Simulation summary

La4Pt3Zn in Pmm2, #25, neutral platinum vacancy (VPt) (site 1 of 3), 32-atom cell | PBEsol | DOS near E_F (about ±0.4 eV) 0.849 states/eV per atom
Nb5Ru3 in P4/mmm | r²SCAN+SOC (remark: doubtful: it includes the strain energy of another functional's geometry) | E_f -0.21 eV/atom
Y2Co3ZnGe4 in P-4m2, neutral Co vacancy (5-fold site), 30-atom cell, from the pure elements | MACE-MPA-0 (machine-learned potential) | defect formation enthalpy ΔH_f 0.54 eV
BeZnTe2(110) in I-42d, #122, 10.3 Å film | PET-OMAD-S+D3(BJ) (machine-learned potential) | surface energy σ 0.70 J/m2